First-principles data

Within ωB97M-V/SMD//B3LYP-D4 with no outer waters, the aqueous half-reaction [GeCl(OH)3] + 2 H⁺ + 2 e⁻ ⇌ [GeCl(OH)(H2O)2] (remark: this method missed its lab check; the method's mean absolute error on like measurements is 0.49 V) is found to have a standard redox potential (vs. SHE) of -0.24 V. the couple [TiOCl3(H2O)2]⁻(aq)/[TiCl3(OH)2(H2O)]²⁻(aq) was studied in PBE0-D3(BJ)/SMD//B3LYP-D4 with no outer waters and a literature proton hydration energy (remark: the same calculation in ωB97M-V/SMD missed its lab check; the method's mean absolute error on like measurements is 0.38 V), where its standard redox potential (vs. SHE) equals -0.82 V. Within ωB97M-V/SMD//B3LYP-D4 with 12 explicit outer waters, [WOCl(OH)2(H2O)2](aq) + e⁻ ⇌ [WCl(OH)4(H2O)]⁻(aq) (remark: the method's mean absolute error on like measurements is 0.19 V) is found to have a standard redox potential (vs. SHE) of -0.91 V. the aqueous half-reaction [AsO3(C6H5O2)]²⁻ + 2 H⁺ + 2 e⁻ → [AsO(C6H4O2)(OH)]²⁻ + H2O (ligand, in any protonation state: catecholate) was studied in r2SCAN-D4/SMD//B3LYP-D4 with no outer waters (remark: the same calculation in ωB97M-V/SMD missed its lab check; the method's mean absolute error on like measurements is 0.26 V), where its standard redox potential (vs. SHE) equals 0.19 V. Within ωB97M-V/SMD//B3LYP-D4 with 12 explicit outer waters plus a DLPNO-CCSD(T) correction found without them, the [GeF(OH)5]²⁻ + 2 H⁺ + 2 e⁻ ⇌ [GeOF(OH)]²⁻ + 3 H2O couple in water (remark: the method's mean absolute error on like measurements is 0.08 V) is found to have a standard redox potential (vs. SHE) of -0.22 V. Within PBE0-D3(BJ)/SMD//B3LYP-D4 with no outer waters and a literature proton hydration energy, the [NiCl4(H2O)2]¹⁻/²⁻ couple in aqueous solution (remark: the same calculation in ωB97M-V/SMD missed its lab check; the method's mean absolute error on like measurements is 0.38 V; a species may have a lower form) is found to have a standard redox potential (vs. SHE) of 1.58 V. the aqueous [Cu(H3SiO4)2(H2O)3]/[Cu(H3SiO4)2]⁻ couple with release of 3 H2O (ligand, in any protonation state: silicate) was studied in r2SCAN-D4/SMD//B3LYP-D4 with 12 explicit outer waters (remark: the method's mean absolute error on like measurements is 0.30 V), where its standard redox potential (vs. SHE) equals 0.01 V. the aqueous reduction reaction [TiF2(OH)3(H2O)]⁻ + H⁺ + e⁻ ⟶ [TiF2(OH)2(H2O)2]⁻ was studied in r2SCAN-D4/SMD//B3LYP-D4 with no outer waters (remark: the same calculation in ωB97M-V/SMD missed its lab check; the method's mean absolute error on like measurements is 0.26 V), where its standard redox potential (vs. SHE) equals -1.05 V. the aqueous half-reaction [WOF2(OH)2]⁻ + H2O + e⁻ ⇌ [WF2(OH)4]²⁻ was studied in PBE0-D3(BJ)/SMD//B3LYP-D4 with no outer waters and a literature proton hydration energy (remark: the same calculation in ωB97M-V/SMD missed its lab check; the method's mean absolute error on like measurements is 0.38 V), where its standard redox potential (vs. SHE) equals -1.87 V.